Calculated properties

Sc3FeC4(010) slab (Immm), 10.8 Å film by GGA-PBEsol → work function Φ 3.72 eV
CdSnZn2Te4(100) slab (C2/m), 6.8 Å film by optPBE-vdW → work function Φ 4.84 eV
ordered Ta0.8Nb0.2C(001) slab (I4/m), 8.9 Å film by r2SCAN+SOC → work function Φ 3.46 eV
La3RhSe2, thin film exposing the (001) face, about 9 Å thick (on the ordered crystal's own axes), with S for the outermost Se by BLYP → work function Φ 2.01 eV